Calculated properties

[r2SCAN+rVV10] TiSi2O6 with an amorphous structure, reaction Si-O + H2O → Si-OH + H-O of one molecule with one Si-O bond, at one 1.61 Å bond picked as typical, with the attacked Si bonded to 4 O, and the leaving O to 2 Si at an angle of 134° to the bond, before the molecule comes (remark: a learned potential made the glass): Bader charge of the attacked Si = 3.25 e, Bader charge of the leaving O = -1.62 e